Crystal	Symmetry	Functional	Result
Y2CoIn	P4/mmm	DFT-r2SCAN	number of electrons in occupied 4d states per Y atom 2.2; mean energy of the filled yttrium 4d states measured from the Fermi level -1.81 eV; number of electrons in occupied 3d states per Co atom 7.7; mean energy of the filled cobalt 3d states measured from the Fermi level -2.06 eV; number of electrons in occupied 5s states per In atom 1.2; mean energy of the filled indium 5s states measured from the Fermi level -5.74 eV
C12H22BN	P2_1	r2SCAN+rVV10	number of electrons in occupied 2p states per N atom 3.4; centroid of the occupied N 2p PDOS (E_VBM = 0) -4.73 eV
RhPtSi	F-43m	DFT-r2SCAN	number of electrons in occupied 4d states per Rh atom 8.4; mean energy of the filled rhodium 4d states measured from the Fermi level -2.72 eV; number of electrons in occupied 5d states per Pt atom 9.0; mean energy of the filled platinum 5d states measured from the Fermi level -4.00 eV; number of electrons in occupied 3p states per Si atom 2.7; mean energy of the filled silicon 3p states measured from the Fermi level -4.86 eV
CuAuGa2	Imm2	DFT-r2SCAN	number of electrons in occupied 3d states per Cu atom 9.7; mean energy of the filled copper 3d states measured from the Fermi level -3.48 eV; number of electrons in occupied 5d states per Au atom 9.6; mean energy of the filled gold 5d states measured from the Fermi level -5.41 eV; number of electrons in occupied 4s states per Ga atom 1.2; mean energy of the filled gallium 4s states measured from the Fermi level -6.71 eV
La2RuAg	P4/mmm	DFT-r2SCAN	number of electrons in occupied 5d states per La atom 2.2; mean energy of the filled lanthanum 5d states measured from the Fermi level -2.13 eV; number of electrons in occupied 4f states per La atom 0.2; mean energy of the filled lanthanum 4f states measured from the Fermi level -1.70 eV; number of electrons in occupied 4d states per Ru atom 7.3; mean energy of the filled ruthenium 4d states measured from the Fermi level -1.96 eV
antiperovskite Sr3SbN	Pm-3m	r2SCAN+rVV10	number of electrons in occupied 5s states per Sb atom 1.8; centroid of the occupied Sb 5s PDOS (E_VBM = 0) -8.69 eV; number of electrons in occupied 5p states per Sb atom 4.9; centroid of the occupied Sb 5p PDOS (E_VBM = 0) -1.86 eV; number of electrons in occupied 2p states per N atom 4.9; centroid of the occupied N 2p PDOS (E_VBM = 0) -1.21 eV
Ba3Sn5	Fdd2	DFT-r2SCAN	number of electrons in occupied 5p states per Ba atom 6.0; mean energy of the filled barium 5p states measured from the Fermi level -13.84 eV; number of electrons in occupied 5s states per Sn atom 1.6; mean energy of the filled tin 5s states measured from the Fermi level -7.04 eV; number of electrons in occupied 5p states per Sn atom 3.2; mean energy of the filled tin 5p states measured from the Fermi level -1.91 eV
Dy6CoTe2	P-62m	r2SCAN+rVV10	number of electrons in occupied 5d states per Dy atom 2.2; mean energy of the filled dysprosium 5d states measured from the Fermi level -1.72 eV; number of electrons in occupied 3d states per Co atom 7.9; mean energy of the filled cobalt 3d states measured from the Fermi level -1.80 eV; number of electrons in occupied 5s states per Te atom 1.6; mean energy of the filled tellurium 5s states measured from the Fermi level -12.60 eV
La2InSbO7	Imma	DFT-r2SCAN	number of electrons in occupied 5p states per In atom 0.7; centroid of the occupied In 5p PDOS (E_VBM = 0) -2.95 eV; number of electrons in occupied 5s states per Sb atom 0.7; centroid of the occupied Sb 5s PDOS (E_VBM = 0) -7.91 eV; number of electrons in occupied 5p states per Sb atom 1.1; centroid of the occupied Sb 5p PDOS (E_VBM = 0) -4.54 eV
Rb3AlO3	C2/m	DFT-r2SCAN	number of electrons in occupied 4p states per Rb atom 5.9; centroid of the occupied Rb 4p PDOS (E_VBM = 0) -10.27 eV; number of electrons in occupied 3p states per Al atom 0.8; centroid of the occupied Al 3p PDOS (E_VBM = 0) -2.22 eV; number of electrons in occupied 2p states per O atom 5.3; centroid of the occupied O 2p PDOS (E_VBM = 0) -1.19 eV
beta-titanium(III) bromide	-	r2SCAN+U+rVV10	number of electrons in occupied 3d states per Ti atom 2.5; centroid of the occupied Ti 3d PDOS (E_VBM = 0) -2.38 eV; number of electrons in occupied 4p states per Br atom 5.4; centroid of the occupied Br 4p PDOS (E_VBM = 0) -2.74 eV
K2CdCl3F	Immm	r2SCAN+rVV10	number of electrons in occupied 2p states per F atom 5.8; centroid of the occupied F 2p PDOS (E_VBM = 0) -2.09 eV
C26H27NO4	P1	r2SCAN+rVV10	number of electrons in occupied 2p states per N atom 3.4; centroid of the occupied N 2p PDOS (E_VBM = 0) -3.87 eV
NdAlGe2O7	P2_1/c	DFT-r2SCAN	number of electrons in occupied 4p states per Ge atom 1.0; centroid of the occupied Ge 4p PDOS (E_VBM = 0) -4.11 eV; number of electrons in occupied 2p states per O atom 5.0; centroid of the occupied O 2p PDOS (E_VBM = 0) -2.43 eV
TlHCO2	Pnna	DFT-r2SCAN	number of electrons in occupied 6s states per Tl atom 1.9; centroid of the occupied Tl 6s PDOS (E_VBM = 0) -2.83 eV; number of electrons in occupied 6p states per Tl atom 0.6; centroid of the occupied Tl 6p PDOS (E_VBM = 0) -3.07 eV; number of electrons in occupied 1s states per H atom 0.8; centroid of the occupied H 1s PDOS (E_VBM = 0) -6.03 eV
AuRhF6	C2/m	r2SCAN+rVV10	number of electrons in occupied 5d states per Au atom 9.0; centroid of the occupied Au 5d PDOS (E_VBM = 0) -2.65 eV; number of electrons in occupied 4d states per Rh atom 6.8; centroid of the occupied Rh 4d PDOS (E_VBM = 0) -2.58 eV; number of electrons in occupied 2p states per F atom 5.5; centroid of the occupied F 2p PDOS (E_VBM = 0) -4.18 eV